Computed values

formula; space group; system; theory; remark; result
Cu₂CdO₄; Fddd; -; r²SCAN; -; B0 72 GPa
Si15C17; Pm; -; r²SCAN; -; B0 233 GPa
RhTa7Nb7ReO40; Cm; (11-1) surface; r²SCAN; may be polar; γ_surf 1.0 J/m2
Ba₂MnPt₂; P3̄m1; -; r2SCAN+rVV10; -; "E_exf per unit area 34.9 meV/Å^2; exfoliation energy E_exf (dispersion term omitted) 26.5 meV/Å^2"
CsSrMnCrN4; Pbcm; -; r²SCAN; the magnetic order is undecided; "largest atom-resolved magnetic moment 1.10 Bohr magnetons; magnetic polarization J 0.00 T; magnitude of the spin polarization at the Fermi level 0.00 %"
ordered MgSe₀.₂S₀.₈; R3̄m; -; r2SCAN+rVV10; -; "modulus of rigidity 48 GPa; Young modulus 120 GPa"
FeGa₃O₆; P1̄; -; r2SCAN+U; -; "largest atom-resolved magnetic moment 3.79 Bohr magnetons; magnetic polarization J 0.00 T; energy gain of the FM state over the most stable alternative spin configuration -7 meV per magnetic atom"
HfNi₄As₂(2 1 1); P4₂/mnm; no spin; r²SCAN; -; γ_surf 1.5 J/m2